First-principles data

* Σ61 (11 1 0)[001] symmetric tilt grain boundary in bcc W: r2SCAN nearest-neighbour W–W spacing (minimum) 2.59 angstrom